Task: estimate the HSE06 on r2SCAN geometries result for an In atom (bonded to 6 O; 2.80 Å from the defect) at interstitial H (charge -1; as a hydroxyl; nearest metals Ga at 2.4 Å, In at 2.7 Å, In at 2.8 Å, Ga at 2.8 Å and In at 3.0 Å) in amorphous In-Ga oxide (In:Ga = 2:1) (remark: such values missed their lab check, which had only other elements; a learned potential made the glass; it may ionize in a larger cell; metals trap two of the electrons, and in HSE06 such forms are almost never as stable as charge +1).
Answer: quadrupole coupling C_Q of ¹¹⁵In 73 MHz

Q: What does HSE06 on r2SCAN geometries give for an In atom (bonded to 6 O; to 5 O without the defect; 3.51 Å from the defect) at interstitial H (charge -1; as H on metal; nearest metals Ga at 1.7 Å, In at 2.1 Å, Ga at 2.5 Å, Ga at 3.1 Å and Ga at 3.4 Å) in amorphous In-Ga oxide (In:Ga = 1:2) (remark: such values missed their lab check, which had only other elements; a learned potential made the glass; usually not the lowest form at this charge)?
A: The quadrupole coupling C_Q of ¹¹⁵In is -156 MHz.

Q: What does HSE06 on r2SCAN geometries give for an In atom (bonded to 5 O; 2.61 Å from the defect) at interstitial H (charge +1; as a hydroxyl; nearest metals In at 2.6 Å, In at 2.7 Å, In at 2.7 Å, Zn at 2.8 Å and In at 2.9 Å) in amorphous InZnO_x (In/Zn = 2/1) (remark: such values missed their lab check, which had only other elements; a learned potential made the glass; includes a lasting rearrangement of the glass)?
A: The quadrupole coupling C_Q of ¹¹⁵In is 156 MHz.

Q: What does r2SCAN meta-GGA give for an In atom (bonded to 6 O at 2.15 to 2.41 Å) in amorphous In-Ga-Zn oxide (In:Ga:Zn = 3:1:1) (defect-free, quenched sample 7) (remark: such values missed their lab check, which had only other elements; a learned potential made the glass)?
A: The quadrupole coupling C_Q of ¹¹⁵In is 189 MHz and the field-gradient asymmetry η is 0.73.